| Crystal | Space group | Functional | Result |
|---|---|---|---|
| CoPt₃O₈ | R3̄m | HSE06 | computed Eg^dir 2.16 eV; computed band-gap energy (incl. SOC) 2.11 eV |
| Y₆NiRh₅ | Cmmm | r²SCAN | Bader partial charge averaged over Y sites 1.59 e; Bader partial charge averaged over Ni sites -1.25 e; Bader partial charge averaged over Rh sites -1.66 e |
| Hf₂Pd₃Cu₄ | C2/m | r²SCAN | imaginary part of the interband dielectric function at 3 eV 18; imaginary part of the interband dielectric function at 5 eV 9.8 |
| CuTe | C2/m | r²SCAN | computed band-gap energy (incl. SOC) 0.00 eV |
| SrInSe₂ | P4/mmm | r²SCAN+rVV10 | E_f -1.42 eV/atom |
| Ti₂FePt | P4/mmm | r²SCAN | hyperbolic window width 0.00 eV; mean ε2 over 800–2500 nm (interband only, no Drude term) 41 |
| Sc₃Ir₇B₂ | Cmmm | r²SCAN | atomic volume 14.4 A^3/atom |
| Yb(NH₂)₂ | I4₁/amd | r²SCAN | Yb atomic magnetic moment μ(Yb) 0.12 Bohr magnetons |
| SmUO₄ | R3̄m | r²SCAN+U | n-type DOS effective mass 15 m_0; 300 K effective density of conduction-band states NC 1.5e+21 per cm³; energy difference from the first conduction band to the next with the same spin 0.02 eV; hole effective mass 5.2 m_0; hole DOS mass mdh 7.6 m_0; effective density of states for holes at room temperature 5.3e+20 per cm³ |
| BaSe₂O₅ | C2/c | r²SCAN with spin–orbit coupling | valence-band spin splitting Δv 0.00 meV; linear spin-splitting coefficient for holes 0.00 eV Å; magnitude of the conduction-band spin splitting 0.00 meV; conduction-band spin-splitting coefficient α 0.00 eV Å |
| TiCu₂P | I4₁/amd | r²SCAN | imaginary part of the interband dielectric function at 3 eV 13; imaginary part of the interband dielectric function at 5 eV 8.0 |
| Sr₂Pd₃ | Immm | r²SCAN | ωp 3.03 eV; square root of the mean-square Fermi velocity 5.02 ×10⁵ m/s; resistivity–mean free path product (ρλ) 29.5 ×10⁻¹⁶ Ω m²; minimum unscreened plasma frequency 2.59 eV; highest plasma frequency ωp in any direction 3.24 eV; electrical resistivity times electron mean free path (ρ·λ) for transport along the best axis 24.5 ×10⁻¹⁶ Ω m² |
| KPb₂MoF₈ | P2/m | HSE06 | computed Eg^dir 3.55 eV |
| HfZr₃Ge₂C₂ | P3m1 | r²SCAN | mean atoms-in-molecules (AIM) basin volume for Hf 13.1 Å³; mean atoms-in-molecules (AIM) basin volume for Zr 13.5 Å³; mean atoms-in-molecules (AIM) basin volume for Ge 24.2 Å³; mean atoms-in-molecules (AIM) basin volume for C 14.5 Å³ |
| YNi₂Sn₂ | P4/nmm | r²SCAN | D(EF) 0.50 per eV per atom |
| La2Ir3GaSi4 | P-4m2 | r²SCAN | C11 210 GPa; C12 107 GPa; C13 126 GPa; C33 229 GPa; C44 52.6 GPa; C66 19.7 GPa |
| Ti2TaSn | Cmcm | r²SCAN | spectral position of the reflectivity minimum 420 nm; reflectance at the dip 45 % |
| VMn₂Al₃ | P4mm | r²SCAN | electric field gradient Vzz at V 0.90 ×10²¹ V/m²; EFG asymmetry parameter η at the V site 0.00; V quadrupolar coupling magnitude 1.13 MHz; highest V NQR frequency 0.241 MHz |
| Cs₃Sn₂Br₃Cl₄ | Immm | r²SCAN+rVV10 | E_hull 30 meV/atom; energy of cohesion 3.23 eV/atom; ρ_calc 3.71 g/cc; spin-orbit-corrected formation energy per atom -1.643 eV/atom |
| SrPa₂N₄ | Cmcm | r²SCAN with spin–orbit coupling | valence-band spin splitting Δv 0.00 meV; linear spin-splitting coefficient for holes 0.00 eV Å; magnitude of the conduction-band spin splitting 0.00 meV; conduction-band spin-splitting coefficient α 0.00 eV Å |
| Ba2Cu2ZrSe5 | C2/m | r²SCAN+rVV10 | electric field gradient Vzz at Ba -6.49 ×10²¹ V/m²; EFG asymmetry parameter η at the Ba site 0.93; Ba quadrupolar coupling magnitude 37.1 MHz; highest Ba NQR frequency 21.0 MHz; electric field gradient Vzz at Cu 1.59 ×10²¹ V/m²; EFG asymmetry parameter η at the Cu site 0.05 |
| Sc₂Fe | I4/mmm | r²SCAN | largest local spin moment inside an integration sphere 0.37 Bohr magnetons |
| Ba₃F₈ | Cm | r²SCAN | effective mass of electrons at an angle of 4° to the crystallographic a axis 17 m_0; electron effective mass along [010] 40 m_0 |
| Li₄(O₂)₉ | P2₁/c | r²SCAN | Bader partial charge averaged over Li sites 0.91 e; Bader partial charge averaged over O sites -0.20 e |
| Y₃O₃Se | R3̄ | r²SCAN shifted to the HSE06 gap | refractive index n (λ → ∞) 2.52; high-frequency relative permittivity 6.33; refractive index n (λ = 589 nm) 2.87; zero-frequency electronic birefringence Δn(0) 0.032; optical birefringence at 589 nm 0.064; photon energy hν at the 1 per micron onset of direct absorption 1.58 eV |
| Ca₃RhIn₃Sn₂ | P6̄2m | r²SCAN | Re(ε) at 633 nm -0.72; imaginary part of the dielectric constant at a wavelength of 633 nm 21 |
| Ag4BiSb | F-43m | r²SCAN | D(EF) 0.31 per eV per atom |
| Y4SiSe3 | Pm-3m | r²SCAN | E_f -1.82 eV/atom |
| V₂W₃ | P1̄ | r²SCAN | atomic volume 14.8 A^3/atom |
| C₁₃H₁₄N₂ | P1̄ | r²SCAN with spin–orbit coupling | valence-band spin splitting Δv 0.00 meV; linear spin-splitting coefficient for holes 0.00 eV Å; magnitude of the conduction-band spin splitting 0.00 meV; conduction-band spin-splitting coefficient α 0.00 eV Å |
| K₅Cl₄F | I4/mmm | r²SCAN+rVV10 | atomic volume 28.3 A^3/atom |
| BaSnP₂ | C2/c | r²SCAN+rVV10 | Bader partial charge averaged over Ba sites 1.41 e; Bader partial charge averaged over Sn sites 0.97 e; Bader partial charge averaged over P sites -1.19 e |